DFT results

formula  symmetry  system  theory  remark  result
Ag1 Co1 Ru6  P4/mmm  Zn-for-Ag substitution, 1 out of 4  HSE06  -  DOS within ~0.4 eV of EF 0.851 states/eV per atom
Fe1 Ga2 Mg1 Ru4  P4/mmm  neutral antisite Mg on the Ga sublattice (14-fold site), calculated in a cell of 32 atoms  optPBE-vdW  not the ground state  DOS within ~0.4 eV of EF 0.864 states/eV per atom; spin polarisation near the Fermi level 6.04 %; total magnetization of the cell 9.105 μ_B; largest atomic spin magnetic moment 2.249 μ_B
Zr3AlCN  P-3m1  Hf substituting for Zr (next to 3 C), 1 in 18  r²SCAN  -  DOS within ~0.4 eV of EF 0.361 states/eV per atom
Hf2 Mo1 Pt1  Fm-3m  -  r²SCAN  -  DOS within ~0.4 eV of EF 0.364 states/eV per atom